Computed values

orthorhombic La2Se3S in Imm2 / DFT (PBEsol) / energy of mixing from LaSe2 and LaS2 in the Immm structure: 27.74 meV/atom
orthorhombic La2SeS3 in Imm2 / r2SCAN+D4 (remark: doubtful: it includes the strain energy of another functional's geometry) / energy of mixing from LaSe2 and LaS2 in the Immm structure: -15.61 meV/atom